Simulation summary

Compound & Functional & Result \\
\hline
rock-salt TbTe(100)/hexagonal V$_2$AlC(10$\bar{1}$0) & r²SCAN+rVV10 & interface separation energy 1.22 J/m^2; shortest interatomic distance across the interface 2.43 angstrom; contact potential difference Φ(TbTe) − Φ(V$_2$AlC) -1.01 eV \\
cubic Ge(110)/orthorhombic Ag$_2$SO$_4$(011) & r²SCAN+rVV10 with HSE06 band edges & valence band offset ΔE$_v$ (positive if lower in Ag$_2$SO$_4$) 2.66 eV; conduction band offset ΔE$_c$ (positive if lower in Ag$_2$SO$_4$) 0.171 eV \\